Task: estimate the r2SCAN result for CaNi2Si (P63/mmc).
Answer: shear modulus μ 43 GPa and E 112 GPa

Q: What does r2SCAN give for tetragonal NiPtSi (P4/nmm)?
A: The shear modulus μ is 77.7 GPa and the E is 209 GPa.

Q: What does PBE give for rhombohedral TiNbRu₂ (R3̄m)?
A: The shear modulus μ is 52 GPa and the E is 146 GPa.

Task: estimate the r2SCAN+rVV10 result for monoclinic PtSi₂As₂ (Cc).
Answer: shear modulus μ 77 GPa and E 192 GPa

Task: estimate the r2SCAN result for Ni3Os2Ir4 (P4/mmm).
Answer: shear modulus μ 173 GPa and E 442 GPa

Task: estimate the r2SCAN result for cubic Cr₃AlC (Pm3̄m).
Answer: shear modulus μ 137.8 GPa and E 321 GPa

Task: estimate the r2SCAN result for cubic double perovskite Ba₂ScTaO₆.
Answer: shear modulus μ 102.9 GPa and E 255 GPa

Q: What does r2SCAN give for tetragonal Ta₄CoRu₂Os (I4/mmm)?
A: The shear modulus μ is 79 GPa and the E is 216 GPa.

Q: What does r2SCAN give for orthorhombic SrNiGe (Pnma)?
A: The shear modulus μ is 28 GPa and the E is 72 GPa.

Q: What does PBE give for orthorhombic Pt₅Ga₃ (Pbam)?
A: The shear modulus μ is 41.9 GPa and the E is 117 GPa.

Task: estimate the r2SCAN result for Zr2TaB6 (P6/mmm).
Answer: shear modulus μ 224.6 GPa and E 526 GPa

Q: What does r2SCAN give for orthorhombic ScMn₂ (Cmcm)?
A: The shear modulus μ is 60 GPa and the E is 138 GPa.

Q: What does r2SCAN+rVV10 give for orthorhombic RbTi₃O₅N (Immm)?
A: The shear modulus μ is 38 GPa and the E is 98 GPa.

Q: What does r2SCAN+rVV10 give for monoclinic Ba₃Sn₃O₈(OH)₂ (Pm)?
A: The shear modulus μ is 66 GPa and the E is 167 GPa.

Task: estimate the r2SCAN result for CaLa2S4 (I-42d).
Answer: shear modulus μ 35 GPa and E 91 GPa
In the lab, CaLa2S4 (phase not stated) shows a Young's modulus of 96 GPa (described as glass-ceramic).

Q: What does r2SCAN give for orthorhombic Eu₂NiCuAs₂ (Imm2)?
A: The shear modulus μ is 43 GPa and the E is 109 GPa.